Calculated properties

| crystal | space group | case | theory | remark | change in relaxed work of separation per Au atom (bulk-to-surface segregation energy, negative if embrittling) [eV] | relaxed (W_sep − W_sep,pure)/W_sep,pure [%] |
|---|---|---|---|---|---|---|
| Co | P63/mmc | cleavage through a sheet of Au on Co sites in the (0001) plane, 4.78 Au per nm² or 1 per 4 primitive cells of the plane, neutral cell, cut between atomic planes 1.98 Å apart | DFT (PBEsol) | this method missed its lab check | -1.28 | -19.4 |